substitutional Se on the site of a threefold N with two Ga and one Al neighbours, near the SiO2/polar Al0.25Ga0.75N interface, 1.1 Å deep in Al0.25Ga0.75N, interface 2, N-face (000-1) Al0.25Ga0.75N/SiO2 by TASK (remark: one site in one model; one charge is only metastable; its depth differs with its charge; the same calculation in HSE06 missed its lab check) => transition level above valence band of Al0.25Ga0.75N (+2/+1) -0.74 eV